Crystal, Space group, Case, Functional, Remark, Formation energy per atom [eV/atom]
tetragonal VMn2Al5, I4/mmm, -, DFT (PBEsol), -, -0.24
VWO5, C2/c, -, DFT (r2SCAN), -, -2.38
trigonal Mo2Re2S7Se, P3m1, -, DFT-LDA, doubtful: it includes the strain energy of another functional's geometry, -0.72
tetragonal Tl2TiFCl4, P4/mmm, -, DFT (PBEsol), -, -1.63
hexagonal ordered Mg0.5Cd0.5Cl, P63/mmc, -, rVV10, -, -1.43
orthorhombic Ta6CAs5, Amm2, -, hybrid DFT (HSE06), doubtful: it includes the strain energy of another functional's geometry, -0.07
tetragonal Ni5GeS2, I4/mmm, -, rev-vdW-DF2, -, -0.41
tetragonal CoPt12Rh3, P4/mmm, -, MACE-MPA-0 (machine-learned potential), -, -0.02
hexagonal Pd2Ge3, P63/mmc, -, DFT (PBEsol), -, -0.32
tetragonal ordered Cd0.25Zn0.75Se, I-42m, -, MACE-MPA-0 (machine-learned potential), -, -0.70
trigonal Fe2Co3Zn, P-3m1, -, DFT (PBEsol), -, -0.05
cubic La6InSe8, Fm-3m, -, DFT (PBEsol), -, -1.78
monoclinic Ca2CuGe2, C2/m, -, optPBE-vdW, doubtful: it includes the strain energy of another functional's geometry, -0.59
rhombohedral Cr2TaNbC4, R-3m, "ordered, space group R-3m, 20% unlike pairs", DFT (r2SCAN), -, -0.31
monoclinic Cd4Hg6TeS3Se6, Pm, -, MACE-MPA-0 (machine-learned potential), -, -0.36
tetragonal ordered In0.5Al0.5Te, I4/mcm, -, SevenNet-l3i5 (machine-learned potential), -, -0.39
tetragonal La2Mn3ZnSn4, P-4m2, -, DFT (r2SCAN), not the ground state; doubtful: it includes the strain energy of another functional's geometry, -0.43
monoclinic Pb6SSeTe4, Cm, -, r²SCAN+rVV10, -, -0.55
orthorhombic CoNiB2, Pmc21, -, AM05, doubtful: it includes the strain energy of another functional's geometry, -0.40
rhombohedral ZnCN2, R-3m, -, WC, -, -0.11
orthorhombic BaSrIrO4, Cmmm, -, SevenNet-l3i5 (machine-learned potential), -, -1.89
hexagonal Hf4N2AsS, P-6m2, -, DFT-LDA, -, -1.73
orthorhombic TaNb2, Cmmm, -, DFT-LDA, doubtful: it includes the strain energy of another functional's geometry, 0.02
CoNi, Pm-3m, -, mBEEF, -, 0.03